DFT results

Within r²SCAN, Ga₀.₇₅Sc₀.₂₅N (wurtzite), B content 2.08% of cation sites (stress-free, one quasi-random Ga35Sc12BN48 cell, uniform polarization reversal through the layered hexagonal structure) (remark: the same calculation in r2SCAN+rVV10 missed its lab check; real films switch at far lower fields) is found to have an intrinsic coercive field from the path's steepest slope (forward) of 25.1 MV/cm and an intrinsic coercive field from the path's steepest slope (backward) of 24.9 MV/cm.

Within DFT-LDA, the polar Pca2₁ phase of Hf₀.₅Zr₀.₅O₂ with 6.25 cat.% Ga and compensating vacancies on 1.56% of O sites ((111) film at +1% biaxial strain, one quasi-random Hf15Zr15Ga2O63 cell, uniform polarization reversal with oxygen crossing the cation planes, through Pbcm) (remark: the same calculation in r2SCAN+rVV10 missed its lab check; real films switch at far lower fields) is found to have an intrinsic coercive field from the path's steepest slope (forward) of 16.6 MV/cm and an intrinsic coercive field from the path's steepest slope (backward) of 17.6 MV/cm.

Within GGA-PBEsol, polar orthorhombic (Pca21) ZrO2 with Gd on 6.25% of the cation sites and compensating vacancies on 1.56% of the O sites ((001) film at +1% biaxial strain, one quasi-random Zr30Gd2O63 cell, uniform polarization reversal with oxygen crossing the cation planes, through Pbcm) (remark: the same calculation in r2SCAN+rVV10 missed its lab check; real films switch at far lower fields) is found to have an intrinsic coercive field from the path's steepest slope (forward) of 16.0 MV/cm and an intrinsic coercive field from the path's steepest slope (backward) of 14.5 MV/cm.

Pca2₁ ZrO₂ with 6.25% Ge on the cation sites ((111) film at -2% biaxial strain, one quasi-random Zr30Ge2O64 cell, uniform polarization reversal through the tetragonal structure) was studied in r²SCAN+rVV10 (remark: this method missed its lab check; the path passes a structure below both polar states; real films switch at far lower fields), where its intrinsic coercive field from the path's steepest slope (forward) equals 11.2 MV/cm and its intrinsic coercive field from the path's steepest slope (backward) equals 11.8 MV/cm.

Within DFT-LDA, polar orthorhombic (Pca21) ZrO2 ((111) film at 0% biaxial strain, uniform polarization reversal through the tetragonal structure) (remark: the same calculation in r2SCAN+rVV10 missed its lab check; real films switch at far lower fields) is found to have an intrinsic coercive field from the path's steepest slope (forward) of 11.2 MV/cm and an intrinsic coercive field from the path's steepest slope (backward) of 11.2 MV/cm.

Within DFT-LDA, La–Y co-doped polar o-phase ZrO₂ (Pca2_1) with La on 3.12% and Y on 3.12% of cation sites, compensated by vacancies on 1.56% of O sites (stress-free, one quasi-random Zr30LaYO63 cell, uniform polarization reversal through the tetragonal structure) (remark: the same calculation in r2SCAN+rVV10 missed its lab check; real films switch at far lower fields) is found to have an intrinsic coercive field from the path's steepest slope (forward) of 9.1 MV/cm and an intrinsic coercive field from the path's steepest slope (backward) of 7.2 MV/cm.

polar orthorhombic (Pca21) ZrO2 with Mn on 9.38% of the cation sites and compensating vacancies on 4.69% of the O sites (stress-free, one quasi-random Zr29Mn3O61 cell, uniform polarization reversal with oxygen crossing the cation planes, through Pbcm) was studied in r²SCAN (remark: the same calculation in r2SCAN+rVV10 missed its lab check; a more distorted form of the stress-free polar phase is lower; real films switch at far lower fields), where its intrinsic coercive field from the path's steepest slope (forward) equals 17.5 MV/cm and its intrinsic coercive field from the path's steepest slope (backward) equals 12.7 MV/cm.

the polar Pca2₁ phase of HfO₂ with 3.12 cat.% Ba and compensating vacancies on 1.56% of O sites ((111) film at -3% biaxial strain, one quasi-random Hf31BaO63 cell, uniform polarization reversal through the tetragonal structure) was studied in DFT-LDA (remark: the same calculation in r2SCAN+rVV10 missed its lab check; the tetragonal structure is no minimum here, so the path may pass by others; real films switch at far lower fields), where its intrinsic coercive field from the path's steepest slope (forward) equals 22.3 MV/cm and its intrinsic coercive field from the path's steepest slope (backward) equals 13.9 MV/cm.

the polar Pca2₁ phase of HfO₂ with 3.12 cat.% Mg and compensating vacancies on 1.56% of O sites ((111) film at +2% biaxial strain, one quasi-random Hf31MgO63 cell, uniform polarization reversal through the tetragonal structure) was studied in GGA-PBEsol (remark: the same calculation in r2SCAN+rVV10 missed its lab check; the tetragonal structure is distorted; real films switch at far lower fields), where its intrinsic coercive field from the path's steepest slope (forward) equals 12.8 MV/cm and its intrinsic coercive field from the path's steepest slope (backward) equals 10.0 MV/cm.

Within r²SCAN, the polar Pca2₁ phase of Hf₀.₅Zr₀.₅O₂ with 3.12 cat.% Ba and compensating vacancies on 1.56% of O sites (stress-free, one quasi-random Zr16Hf15BaO63 cell, uniform polarization reversal with oxygen crossing the cation planes, through Pbcm) (remark: the same calculation in r2SCAN+rVV10 missed its lab check; real films switch at far lower fields) is found to have an intrinsic coercive field from the path's steepest slope (forward) of 16.8 MV/cm and an intrinsic coercive field from the path's steepest slope (backward) of 17.7 MV/cm.

Al₀.₇₅Sc₀.₂₅N (wurtzite), B content 12.5% of cation sites (stress-free, one quasi-random Al30Sc12B6N48 cell, uniform polarization reversal through the layered hexagonal structure) was studied in r²SCAN+rVV10 (remark: this method missed its lab check; real films switch at far lower fields), where its intrinsic coercive field from the path's steepest slope (forward) equals 20.0 MV/cm and its intrinsic coercive field from the path's steepest slope (backward) equals 29.7 MV/cm.

polar orthorhombic (Pca21) Hf0.5Zr0.5O2 ((111) film at +3% biaxial strain, one quasi-random Hf16Zr16O64 cell, uniform polarization reversal with the polar and spacer layers swapping roles) was studied in DFT-LDA (remark: the same calculation in r2SCAN+rVV10 missed its lab check; another path to the same state is lower; real films switch at far lower fields), where its intrinsic coercive field from the path's steepest slope (forward) equals 17.4 MV/cm and its intrinsic coercive field from the path's steepest slope (backward) equals 17.2 MV/cm.

the polar Pca2₁ phase of ZrO₂ with 3.12 cat.% Mg and compensating vacancies on 1.56% of O sites ((001) film at 0% biaxial strain, one quasi-random Zr31MgO63 cell, uniform polarization reversal with oxygen crossing the cation planes, through Pbcm) was studied in DFT-LDA (remark: the same calculation in r2SCAN+rVV10 missed its lab check; real films switch at far lower fields), where its intrinsic coercive field from the path's steepest slope (forward) equals 14.6 MV/cm and its intrinsic coercive field from the path's steepest slope (backward) equals 14.6 MV/cm.

wurtzite AlN with 25% Ca and 25% Hf on the cation sublattice (stress-free, one quasi-random Al24Ca12Hf12N48 cell, uniform polarization reversal through the layered hexagonal structure) was studied in DFT-LDA (remark: the same calculation in r2SCAN+rVV10 missed its lab check; real films switch at far lower fields), where its intrinsic coercive field from the path's steepest slope (forward) equals 8.4 MV/cm and its intrinsic coercive field from the path's steepest slope (backward) equals 8.4 MV/cm.

wurtzite-phase ZnO ((0001) film at -1% biaxial strain, uniform polarization reversal through the layered hexagonal structure) was studied in GGA-PBEsol (remark: the same calculation in r2SCAN+rVV10 missed its lab check; real films switch at far lower fields), where its intrinsic coercive field from the path's steepest slope (forward) equals 33.7 MV/cm and its intrinsic coercive field from the path's steepest slope (backward) equals 33.7 MV/cm.

the polar Pca2₁ phase of HfO₂ with 6.25 cat.% Al and compensating vacancies on 1.56% of O sites ((001) film at -2% biaxial strain, one quasi-random Hf30Al2O63 cell, uniform polarization reversal with oxygen crossing the cation planes, through Pbcm) was studied in r²SCAN (remark: the same calculation in r2SCAN+rVV10 missed its lab check; real films switch at far lower fields), where its intrinsic coercive field from the path's steepest slope (forward) equals 18.6 MV/cm and its intrinsic coercive field from the path's steepest slope (backward) equals 15.4 MV/cm.

Within DFT-LDA, Pca2₁ Hf₀.₂₅Zr₀.₇₅O₂ with 6.25% Ge on the cation sites (stress-free, one quasi-random Zr23Hf7Ge2O64 cell, uniform polarization reversal with oxygen crossing the cation planes, through Pbcm) (remark: the same calculation in r2SCAN+rVV10 missed its lab check; real films switch at far lower fields) is found to have an intrinsic coercive field from the path's steepest slope (forward) of 16.9 MV/cm and an intrinsic coercive field from the path's steepest slope (backward) of 16.9 MV/cm.

Within r²SCAN, Gd–Ti co-doped polar o-phase ZrO₂ (Pca2_1) with Gd on 6.25% and Ti on 3.12% of cation sites, compensated by vacancies on 1.56% of O sites (stress-free, one quasi-random Zr29Gd2TiO63 cell, uniform polarization reversal with the polar and spacer layers swapping roles) (remark: the same calculation in r2SCAN+rVV10 missed its lab check; real films switch at far lower fields) is found to have an intrinsic coercive field from the path's steepest slope (forward) of 6.5 MV/cm and an intrinsic coercive field from the path's steepest slope (backward) of 5.3 MV/cm.

Within DFT-LDA, GaN (wurtzite), Y content 8.33% of cation sites ((0001) film at -2% biaxial strain, one quasi-random Ga44Y4N48 cell, uniform polarization reversal through the layered hexagonal structure) (remark: the same calculation in r2SCAN+rVV10 missed its lab check; real films switch at far lower fields) is found to have an intrinsic coercive field from the path's steepest slope (forward) of 50.7 MV/cm and an intrinsic coercive field from the path's steepest slope (backward) of 50.7 MV/cm.

Within GGA-PBEsol, polar orthorhombic (Pca21) HfO₂ ((011) film at +1% biaxial strain, uniform polarization reversal with the polar and spacer layers swapping roles) (remark: the same calculation in r2SCAN+rVV10 missed its lab check; real films switch at far lower fields) is found to have an intrinsic coercive field from the path's steepest slope (forward) of 17.7 MV/cm and an intrinsic coercive field from the path's steepest slope (backward) of 17.2 MV/cm.

Pca2₁ ZrO₂ with 3.12% Ge on the cation sites (stress-free, one quasi-random Zr31GeO64 cell, uniform polarization reversal with oxygen crossing the cation planes, through Pbcm) was studied in DFT-LDA (remark: the same calculation in r2SCAN+rVV10 missed its lab check; real films switch at far lower fields), where its intrinsic coercive field from the path's steepest slope (forward) equals 14.7 MV/cm and its intrinsic coercive field from the path's steepest slope (backward) equals 14.7 MV/cm.

the polar Pca2₁ phase of HfO₂ with 6.25 cat.% Ni and compensating vacancies on 3.12% of O sites (stress-free, one quasi-random Hf30Ni2O62 cell, uniform polarization reversal through the tetragonal structure) was studied in DFT-LDA (remark: the same calculation in r2SCAN+rVV10 missed its lab check; the tetragonal structure is distorted; real films switch at far lower fields), where its intrinsic coercive field from the path's steepest slope (forward) equals 24.6 MV/cm and its intrinsic coercive field from the path's steepest slope (backward) equals 27.4 MV/cm.

AlN (wurtzite), Sc content 4.17% of cation sites (stress-free, one quasi-random Al46Sc2N48 cell, uniform polarization reversal through the layered hexagonal structure) was studied in r²SCAN (remark: the same calculation in r2SCAN+rVV10 missed its lab check; real films switch at far lower fields), where its intrinsic coercive field from the path's steepest slope (forward) equals 29.7 MV/cm and its intrinsic coercive field from the path's steepest slope (backward) equals 29.7 MV/cm.

Within r²SCAN+rVV10, the polar Pca2₁ phase of Hf₀.₅Zr₀.₅O₂ with 3.12 cat.% Ca and compensating vacancies on 1.56% of O sites (stress-free, one quasi-random Zr16Hf15CaO63 cell, uniform polarization reversal with the polar and spacer layers swapping roles) (remark: this method missed its lab check; another path to the same state is lower; real films switch at far lower fields) is found to have an intrinsic coercive field from the path's steepest slope (forward) of 17.1 MV/cm and an intrinsic coercive field from the path's steepest slope (backward) of 12.3 MV/cm.